Relaxed structures from a DFT study of the O vacancy at the threading mixed (a+c) dislocation in ZnO (P63mc)

They can include metastable forms and reference structures, such as a clean host or a free molecule. Learned potentials proposed many of the starting structures, and made any amorphous part.

The defect in the dipole's cell (O335Zn336), relaxed in r2SCAN:
671
Lattice="19.4025 -19.5811 2.2742 19.1206 19.5811 -3.3933 0 0 10.4225" pbc="T T T"
O 21.9 9.301 -1.965
O 17.096 12.114 -2.018
O 23.553 12.128 -1.992
O 15.593 15.004 -1.968
O 20.344 12.11 -1.933
Zn 28.38 7.48 -1.759
O 18.886 14.924 -1.828
O 22.128 14.932 -1.821
Zn 13.816 10.292 -1.668
Zn 26.736 10.248 -1.613
O 17.646 17.731 -1.613
O 20.864 17.721 -1.607
Zn 15.459 13.083 -1.473
Zn 26.964 4.739 -1.376
Zn 25.172 7.481 -1.431
Zn 17.023 10.217 -1.433
Zn 23.521 10.261 -1.391
Zn 25.183 13.06 -1.405
Zn 18.701 7.421 -1.317
Zn 21.964 7.455 -1.286
Zn 20.283 10.232 -1.334
Zn 18.712 13.024 -1.306
Zn 21.959 13.044 -1.286
Zn 23.775 4.68 -1.154
Zn 17.244 15.832 -1.188
Zn 20.533 4.667 -1.11
Zn 20.511 15.83 -1.13
Zn 35.743 0.9 -0.972
Zn 32.55 1.273 -0.967
Zn 28.913 2.123 -1.046
Zn 25.765 1.923 -0.911
Zn 19.266 18.625 -0.893
Zn 30.659 -0.51 -0.758
Zn 19.361 1.907 -0.825
Zn 22.565 1.905 -0.837
O 32.925 4.761 -0.677
Zn 21.332 -0.885 -0.49
Zn 24.532 -0.882 -0.522
Zn 27.703 -0.824 -0.545
O 8.451 1.944 -0.518
O 11.652 1.889 -0.534
Zn 34.605 3.754 -0.44
O 7.217 4.708 -0.288
Zn 26.584 -3.658 -0.175
Zn 13.009 0.56 -0.217
O 31.697 -4.399 -0.143
O 10.551 4.628 -0.128
O 9.029 7.481 -0.085
Zn 29.875 -3.542 0.011
Zn 3.645 0.918 0.029
Zn 6.845 0.934 0.01
Zn 10.027 0.879 -0.003
O 29.938 4.759 -0.025
Zn 28.383 -6.426 0.148
O 10.695 10.325 0.052
Zn 17.032 -3.74 0.151
Zn 5.582 3.735 0.245
O 12.307 7.391 0.165
O 28.291 7.522 0.206
Zn 8.832 3.716 0.305
O 13.869 10.313 0.329
O 13.958 4.409 0.351
Zn 7.363 6.543 0.435
O 26.671 10.291 0.356
Zn 31.618 -6.321 0.458
Zn 12.126 3.575 0.513
Zn 31.621 3.985 0.458
O 15.474 7.367 0.481
O 25.133 7.484 0.538
O 15.504 13.122 0.518
O 12.34 -4.73 0.639
O 26.902 4.704 0.592
Zn 10.595 6.472 0.601
Zn 29.962 6.605 0.621
O 17.057 10.238 0.556
O 20.284 10.248 0.646
O 23.489 10.285 0.582
O 25.125 13.115 0.569
Zn 15.582 -6.576 0.691
O 33.829 -1.724 0.665
O 18.725 7.409 0.67
O 21.959 7.447 0.691
O 18.72 13.063 0.677
O 21.933 13.086 0.691
O 10.737 -7.488 0.805
O 17.256 4.554 0.773
O 23.771 4.645 0.822
Zn 12.232 9.285 0.79
Zn 28.342 9.376 0.818
O 17.262 15.896 0.802
Zn 33.327 -3.639 0.864
O 28.979 1.979 0.921
O 20.547 4.624 0.875
Zn 13.827 6.331 0.933
O 20.49 15.888 0.854
Zn 14.012 -9.349 0.952
Zn 14.043 -3.935 1.045
O 35.743 1.006 1.016
O 32.567 1.35 1
Zn 13.799 12.205 0.954
O 22.593 1.848 1.145
O 25.801 1.854 1.068
Zn 26.789 6.594 1.077
Zn 15.401 9.271 1.066
Zn 25.129 9.351 1.127
O 19.233 18.694 1.086
O 7.589 -7.471 1.188
Zn 12.419 -6.594 1.224
O 9.292 -4.686 1.212
O 30.618 -0.562 1.19
O 16.17 1.724 1.184
O 19.382 1.833 1.161
Zn 28.561 3.871 1.163
Zn 17.08 6.477 1.249
Zn 18.658 9.302 1.245
Zn 17.066 12.11 1.201
Zn 23.565 12.133 1.246
Zn 15.561 14.958 1.24
Zn 23.592 6.539 1.316
Zn 21.913 9.328 1.268
Zn 20.334 12.109 1.297
Zn 10.813 -9.339 1.408
O 27.719 -0.916 1.425
Zn 35.489 -0.918 1.405
Zn 15.586 3.63 1.354
Zn 20.354 6.527 1.368
Zn 18.868 14.896 1.395
Zn 22.116 14.912 1.411
O 6.195 -4.635 1.47
O 11.331 -1.948 1.517
O 21.351 -0.958 1.493
O 24.558 -0.951 1.458
Zn 18.91 3.731 1.549
Zn 25.404 3.749 1.463
O 34.493 3.884 1.528
O 14.929 -1.367 1.558
O 18.128 -1.017 1.56
Zn 32.503 -0.629 1.57
Zn 22.181 3.741 1.571
Zn 17.633 17.677 1.613
Zn 20.843 17.684 1.621
Zn 9.246 -6.572 1.706
O 4.957 -1.831 1.75
O 8.163 -1.821 1.656
O 12.967 0.589 1.738
Zn 10.942 -3.836 1.764
O 23.361 -3.746 1.781
O 26.628 -3.738 1.817
Zn 27.468 1.017 1.765
Zn 30.701 1.507 1.786
Zn 34.213 1.97 1.826
O 20.14 -3.755 1.864
Zn 17.827 0.91 1.925
Zn 21.003 0.951 1.893
Zn 24.221 0.958 1.852
O 20.132 -14.891 2.048
O 23.35 -14.882 1.963
O 21.908 -6.541 2.037
O 25.151 -6.529 2.005
O 29.962 -3.647 2.016
O 3.664 0.964 2.011
O 6.872 0.987 1.99
O 10.045 0.956 1.97
O 21.899 -12.113 2.123
O 25.146 -12.094 2.086
O 23.57 -9.321 2.105
O 26.834 -9.295 2.141
O 28.424 -6.47 2.136
O 16.97 -3.877 2.112
Zn 7.818 -3.711 2.088
Zn 29.391 -1.724 2.142
Zn 14.852 0.639 2.106
O 20.343 -9.337 2.221
O 18.696 -6.586 2.235
Zn 4.623 -3.719 2.228
Zn 22.971 -1.845 2.206
Zn 26.172 -1.832 2.199
O 5.602 3.784 2.231
Zn 19.839 -18.692 2.347
O 16.989 -14.827 2.274
O 18.694 -12.09 2.307
Zn 19.773 -1.853 2.273
Zn 13.053 -1.458 2.341
Zn 9.825 -0.971 2.344
O 31.389 3.632 2.283
O 8.873 3.784 2.296
Zn 16.589 -1.967 2.375
Zn 6.581 -0.918 2.427
O 7.384 6.582 2.418
O 17.119 -9.326 2.501
O 31.679 -6.321 2.463
Zn 21.773 -4.639 2.527
Zn 24.994 -4.621 2.493
Zn 3.356 -0.934 2.476
O 12.208 3.678 2.517
Zn 21.762 -15.878 2.553
Zn 28.287 -4.541 2.608
O 10.637 6.508 2.589
O 29.87 6.486 2.594
Zn 18.582 -15.904 2.687
Zn 23.534 -13.056 2.684
O 15.498 -12.074 2.659
Zn 25.202 -10.231 2.735
Zn 23.541 -7.437 2.678
Zn 26.782 -7.4 2.712
O 15.491 -6.541 2.656
Zn 18.635 -4.688 2.712
Zn 11.729 1.743 2.685
Zn 2.063 1.856 2.739
Zn 5.273 1.885 2.705
Zn 8.486 1.877 2.714
Zn 33.044 4.627 2.67
Zn 20.324 -13.078 2.79
Zn 21.983 -10.263 2.782
Zn 28.44 -10.223 2.834
Zn 20.354 -7.466 2.802
O 12.275 9.288 2.786
O 28.267 9.304 2.785
O 13.924 -9.305 2.918
Zn 30.031 -7.35 2.909
O 13.845 -3.663 2.897
O 33.403 -3.563 2.873
Zn 7.231 4.678 2.937
O 13.881 6.329 2.937
Zn 18.784 -10.253 2.98
Zn 31.59 -4.399 3.037
O 26.705 6.515 3.046
O 13.855 12.2 2.956
Zn 17.161 -13.041 3.06
O 12.329 -12.051 3.127
Zn 17.168 -7.464 3.1
O 28.392 3.71 3.13
Zn 10.531 4.584 3.083
Zn 9.004 7.475 3.133
O 15.442 9.252 3.063
O 25.084 9.314 3.097
O 12.332 -6.505 3.193
Zn 15.505 -4.653 3.199
O 17.113 6.437 3.239
O 18.675 9.283 3.229
O 21.899 9.302 3.245
O 17.096 12.115 3.193
O 23.553 12.129 3.219
O 15.593 15.005 3.243
Zn 15.599 -10.241 3.334
Zn 30.116 4.669 3.335
O 20.346 6.482 3.349
O 23.546 6.482 3.291
Zn 10.653 10.33 3.266
O 20.344 12.112 3.278
O 10.737 -9.281 3.375
O 35.461 -0.842 3.383
O 15.648 3.552 3.362
O 25.306 3.654 3.438
Zn 12.241 7.379 3.373
Zn 28.381 7.463 3.433
O 18.885 14.927 3.383
O 22.128 14.933 3.391
Zn 14.007 -12.998 3.493
O 32.447 -0.573 3.533
O 18.912 3.662 3.54
Zn 13.842 4.407 3.53
Zn 13.816 10.293 3.543
Zn 14.006 -7.463 3.562
O 22.134 3.666 3.553
Zn 26.74 10.242 3.598
O 17.646 17.737 3.6
O 20.863 17.723 3.604
O 9.164 -6.501 3.674
O 10.803 -3.7 3.729
O 30.58 1.299 3.75
Zn 15.414 7.358 3.692
Zn 15.459 13.083 3.738
Zn 12.414 -10.214 3.78
O 24.142 0.867 3.834
O 27.353 0.899 3.755
O 34.185 2.112 3.809
Zn 26.907 4.737 3.836
Zn 25.168 7.483 3.782
Zn 17.023 10.218 3.779
Zn 23.521 10.261 3.819
Zn 25.186 13.057 3.806
Zn 12.508 -4.672 3.887
Zn 33.827 -1.85 3.872
O 17.783 0.836 3.903
O 20.951 0.87 3.873
Zn 18.698 7.422 3.894
Zn 21.96 7.457 3.924
Zn 20.282 10.233 3.877
Zn 18.712 13.026 3.904
Zn 21.96 13.045 3.925
Zn 17.216 4.608 3.981
Zn 17.244 15.835 4.021
Zn 10.84 -7.449 4.052
O 7.731 -3.632 4.061
O 29.3 -1.893 4.136
O 14.772 0.584 4.067
Zn 20.524 4.667 4.1
Zn 23.753 4.68 4.056
Zn 20.511 15.831 4.081
O 4.57 -3.656 4.206
O 22.921 -1.919 4.186
O 26.128 -1.916 4.179
Zn 35.709 0.926 4.239
Zn 28.874 2.09 4.158
O 19.846 -18.634 4.331
O 19.719 -1.93 4.252
O 12.965 -1.32 4.304
O 9.734 -0.879 4.331
Zn 32.494 1.33 4.266
Zn 25.751 1.916 4.29
Zn 19.266 18.628 4.319
Zn 7.634 -7.459 4.433
O 16.588 -2.097 4.353
O 6.511 -0.843 4.409
Zn 30.68 -0.591 4.407
Zn 16.152 1.858 4.393
Zn 19.358 1.907 4.386
Zn 22.558 1.904 4.372
O 21.761 -15.829 4.534
Zn 9.327 -4.716 4.46
O 21.712 -4.687 4.503
O 24.962 -4.666 4.477
O 3.306 -0.87 4.456
O 28.29 -4.599 4.608
O 32.783 4.739 4.621
O 18.55 -15.833 4.666
O 23.533 -13.02 4.663
O 25.204 -10.215 4.716
O 23.515 -7.448 4.656
O 26.792 -7.411 4.7
O 18.536 -4.753 4.68
Zn 6.193 -4.655 4.71
Zn 21.329 -0.888 4.72
Zn 24.528 -0.887 4.687
Zn 27.703 -0.838 4.666
O 2.012 1.912 4.717
O 5.23 1.941 4.685
O 8.45 1.944 4.694
O 11.652 1.889 4.677
O 20.298 -13.04 4.765
O 21.955 -10.247 4.756
O 28.47 -10.208 4.823
O 20.29 -7.483 4.772
Zn 11.25 -2.07 4.758
Zn 14.895 -1.292 4.792
Zn 18.11 -0.909 4.782
Zn 34.509 3.79 4.836
O 18.726 -10.249 4.949
O 30.086 -7.355 4.911
Zn 8.126 -1.873 4.886
O 7.213 4.708 4.924
O 17.096 -13.008 5.025
Zn 23.337 -3.683 5.007
Zn 26.582 -3.667 5.033
Zn 4.931 -1.867 4.979
Zn 13.008 0.561 4.994
Zn 18.269 -17.736 5.104
O 17.072 -7.51 5.067
O 31.695 -4.398 5.068
Zn 20.139 -3.677 5.096
O 10.549 4.627 5.084
O 9.027 7.479 5.126
Zn 23.384 -14.913 5.197
Zn 25.134 -6.482 5.236
O 15.348 -4.772 5.154
Zn 29.867 -3.556 5.227
Zn 3.64 0.921 5.241
Zn 6.843 0.935 5.222
Zn 10.026 0.88 5.209
Zn 20.183 -14.931 5.291
Zn 25.151 -12.097 5.316
O 15.507 -10.277 5.3
Zn 23.578 -9.296 5.339
Zn 21.913 -6.49 5.272
O 29.881 4.74 5.281
O 10.694 10.321 5.263
Zn 21.932 -12.119 5.361
Zn 26.815 -9.276 5.367
Zn 28.381 -6.434 5.359
Zn 17.029 -3.744 5.363
O 12.306 7.39 5.376
O 28.264 7.526 5.401
Zn 17.045 -14.902 5.52
O 13.888 -13.075 5.46
Zn 20.377 -9.318 5.462
O 13.895 -7.52 5.527
Zn 18.732 -6.537 5.479
Zn 5.575 3.736 5.457
Zn 8.829 3.717 5.516
O 13.868 10.311 5.54
Zn 18.756 -12.113 5.552
O 13.956 4.409 5.561
Zn 7.36 6.542 5.646
O 26.665 10.294 5.567
O 12.319 -10.277 5.745
Zn 17.18 -9.347 5.746
Zn 31.618 -6.322 5.669
Zn 12.125 3.575 5.725
O 15.473 7.367 5.692
O 15.504 13.12 5.729
O 12.337 -4.738 5.85
O 26.847 4.707 5.804
Zn 10.594 6.471 5.812
Zn 29.935 6.632 5.836
O 25.123 7.487 5.751
O 17.056 10.237 5.767
O 23.485 10.287 5.793
O 25.123 13.116 5.779
Zn 15.566 -12.14 5.896
Zn 15.578 -6.584 5.902
O 33.837 -1.721 5.873
O 18.722 7.41 5.881
O 21.953 7.449 5.902
O 20.282 10.248 5.857
O 18.72 13.061 5.888
O 21.932 13.086 5.902
O 10.74 -7.501 6.017
Zn 31.509 4.066 6.01
O 17.252 4.554 5.984
O 23.746 4.647 6.033
Zn 12.232 9.283 6.001
Zn 28.335 9.375 6.028
O 17.262 15.889 6.011
Zn 33.327 -3.638 6.072
O 28.924 1.948 6.137
O 20.536 4.625 6.086
Zn 13.826 6.33 6.145
O 20.49 15.886 6.064
Zn 14.004 -9.36 6.165
O 35.713 1.024 6.228
Zn 13.799 12.202 6.166
Zn 14.041 -3.946 6.256
O 32.496 1.396 6.256
O 25.779 1.855 6.276
Zn 26.778 6.598 6.295
Zn 15.4 9.27 6.277
Zn 25.125 9.354 6.339
O 19.232 18.688 6.298
Zn 12.419 -12.124 6.365
O 7.591 -7.476 6.399
Zn 12.419 -6.601 6.436
O 9.293 -4.692 6.423
O 30.634 -0.653 6.374
O 16.168 1.724 6.395
O 19.377 1.834 6.372
O 22.583 1.848 6.356
Zn 28.471 3.835 6.37
Zn 17.066 12.109 6.412
Zn 17.078 6.477 6.461
Zn 23.584 6.541 6.528
Zn 18.657 9.302 6.456
Zn 21.91 9.329 6.48
Zn 20.334 12.108 6.508
Zn 23.564 12.134 6.457
Zn 15.56 14.957 6.45
Zn 10.819 -9.354 6.619
O 27.723 -0.93 6.643
Zn 35.494 -0.907 6.616
Zn 15.583 3.63 6.566
Zn 20.349 6.527 6.58
Zn 18.869 14.893 6.606
Zn 22.116 14.911 6.623
O 6.196 -4.637 6.681
O 11.331 -1.95 6.728
O 21.349 -0.96 6.705
O 24.557 -0.954 6.67
Zn 25.365 3.744 6.682
O 14.929 -1.365 6.771
O 18.128 -1.017 6.771
Zn 32.521 -0.635 6.781
Zn 18.902 3.73 6.762
Zn 22.163 3.739 6.786
O 34.469 3.924 6.797
Zn 17.634 17.667 6.824
Zn 20.845 17.681 6.832
Zn 9.25 -6.578 6.916
O 8.163 -1.823 6.867
O 12.966 0.588 6.949
Zn 30.589 1.304 6.908
Zn 10.943 -3.839 6.975
O 23.358 -3.749 6.992
O 26.625 -3.748 7.027
O 4.957 -1.831 6.961
Zn 27.413 0.989 6.99
Zn 34.186 2.002 7.032
O 18.207 -17.665 7.081
O 20.137 -3.757 7.075
Zn 17.823 0.909 7.137
Zn 20.995 0.948 7.104
Zn 24.202 0.952 7.063
O 23.34 -14.883 7.175
O 21.904 -6.544 7.249
O 25.148 -6.534 7.217
O 29.954 -3.67 7.235
O 3.659 0.965 7.223
O 6.87 0.986 7.201
O 10.044 0.955 7.181
O 20.106 -14.893 7.264
O 21.89 -12.116 7.334
O 25.141 -12.096 7.297
O 23.566 -9.324 7.316
O 28.42 -6.481 7.347
O 16.967 -3.878 7.324
Zn 7.819 -3.714 7.299
Zn 14.85 0.639 7.318
O 20.336 -9.342 7.432
O 26.831 -9.3 7.352
O 18.691 -6.591 7.446
Zn 4.625 -3.72 7.439
Zn 22.968 -1.849 7.417
Zn 26.166 -1.846 7.406
Zn 29.383 -1.759 7.374
O 5.601 3.783 7.442
O 16.919 -14.84 7.49
O 18.677 -12.097 7.52
Zn 19.771 -1.856 7.484
O 8.872 3.784 7.507
Zn 19.827 -18.685 7.561
Zn 16.588 -1.968 7.586
Zn 13.054 -1.46 7.551
Zn 9.826 -0.972 7.555
Zn 6.582 -0.919 7.638
O 7.384 6.582 7.629
O 17.107 -9.335 7.713
O 31.679 -6.327 7.673
Zn 21.77 -4.642 7.738
Zn 24.989 -4.627 7.705
Zn 3.357 -0.934 7.688
O 12.208 3.678 7.729
Zn 21.745 -15.875 7.764
Zn 28.277 -4.559 7.822
Zn 32.873 4.676 7.803
O 10.637 6.508 7.8
O 29.871 6.544 7.802
Zn 18.54 -15.893 7.897
Zn 23.528 -13.057 7.895
O 15.458 -12.091 7.862
Zn 25.198 -10.234 7.947
Zn 23.537 -7.441 7.89
Zn 26.777 -7.407 7.925
O 15.488 -6.543 7.867
Zn 18.632 -4.692 7.922
Zn 11.728 1.743 7.896
Zn 2.058 1.857 7.948
Zn 5.271 1.885 7.916
Zn 8.485 1.876 7.925
Zn 20.313 -13.078 8.002
Zn 21.978 -10.266 7.993
Zn 28.438 -10.225 8.045
Zn 20.35 -7.47 8.013
O 12.275 9.288 7.998
O 28.263 9.316 7.996
O 13.917 -9.306 8.13
Zn 30.031 -7.355 8.121
O 13.844 -3.665 8.106
O 33.401 -3.567 8.08
Zn 7.23 4.678 8.148
O 13.882 6.329 8.149
Zn 18.776 -10.258 8.191
Zn 31.592 -4.407 8.25
O 13.854 12.199 8.168
Zn 17.134 -13.045 8.259
O 12.298 -12.046 8.329
Zn 17.162 -7.472 8.309
O 28.482 3.75 8.325
Zn 10.531 4.584 8.294
O 26.716 6.518 8.263
Zn 9.004 7.475 8.344
O 15.442 9.252 8.274
O 25.084 9.313 8.309
O 12.33 -6.506 8.404
Zn 15.504 -4.655 8.412
Zn 30.222 4.694 8.406
O 18.676 9.282 8.441
Zn 15.585 -10.258 8.543
O 17.115 6.436 8.451
O 23.551 6.48 8.503
Zn 10.653 10.331 8.477
O 10.728 -9.28 8.585
O 35.456 -0.858 8.593
O 15.65 3.553 8.574
O 20.349 6.481 8.561
Zn 12.242 7.379 8.584
Zn 13.965 -13.018 8.716
O 32.417 -0.599 8.738
O 25.346 3.668 8.657
Zn 13.844 4.407 8.742
Zn 14.004 -7.465 8.774
O 18.918 3.664 8.753
O 22.15 3.67 8.768
O 9.161 -6.5 8.884
O 10.803 -3.7 8.94
O 30.637 1.386 8.88
Zn 15.415 7.358 8.904
Zn 12.406 -10.214 8.99
O 24.157 0.876 9.046
O 27.386 0.928 8.975
O 34.226 2.081 9.005
Zn 12.508 -4.673 9.099
Zn 33.817 -1.859 9.089
O 17.786 0.838 9.114
O 20.958 0.873 9.085
Zn 17.219 4.608 9.193
Zn 10.837 -7.449 9.262
O 7.731 -3.632 9.272
O 14.773 0.586 9.279
O 4.57 -3.656 9.417
O 22.926 -1.914 9.396
O 26.135 -1.906 9.385
O 29.321 -1.859 9.359
O 19.834 -18.628 9.545
O 19.722 -1.926 9.463
O 12.966 -1.32 9.515
O 9.735 -0.879 9.542
Zn 7.633 -7.457 9.644
O 16.591 -2.094 9.563
O 6.511 -0.844 9.62
Zn 16.154 1.859 9.604
O 21.758 -15.828 9.744
Zn 9.327 -4.716 9.671
O 21.715 -4.683 9.714
O 24.967 -4.66 9.689
O 3.307 -0.871 9.668
O 28.294 -4.588 9.82
O 18.538 -15.824 9.873
O 23.535 -13.019 9.873
O 25.206 -10.213 9.928
O 23.519 -7.446 9.867
O 26.795 -7.407 9.912
Zn 6.193 -4.655 9.921
O 18.54 -4.747 9.89
O 2.02 1.911 9.927
O 5.233 1.94 9.896
O 20.303 -13.037 9.975
O 21.959 -10.246 9.967
O 28.47 -10.207 10.034
O 20.295 -7.479 9.982
Zn 11.251 -2.071 9.969
Zn 14.896 -1.291 10.002
Zn 18.112 -0.907 9.993
O 30.085 -7.353 10.123
Zn 8.127 -1.874 10.097
O 17.108 -12.989 10.223
O 18.734 -10.241 10.159
Zn 23.339 -3.679 10.219
Zn 4.932 -1.868 10.191
Zn 18.253 -17.726 10.311
O 17.078 -7.498 10.276
Zn 20.142 -3.673 10.308
Zn 23.382 -14.913 10.406
Zn 25.136 -6.478 10.447
O 15.349 -4.764 10.366
Zn 20.178 -14.93 10.497
Zn 25.153 -12.095 10.527
O 15.52 -10.252 10.508
Zn 23.581 -9.294 10.55
Zn 21.917 -6.486 10.484
Zn 21.936 -12.117 10.572
Zn 26.817 -9.273 10.579
Zn 17.041 -14.877 10.731
O 13.913 -12.989 10.683
Zn 20.385 -9.312 10.673
O 13.899 -7.508 10.739
Zn 18.738 -6.53 10.689
Zn 18.766 -12.105 10.761
O 12.319 -10.243 10.955
Zn 17.192 -9.333 10.955
Zn 15.597 -12.113 11.112
Zn 12.426 -12.083 11.583
O 18.223 -17.669 12.289
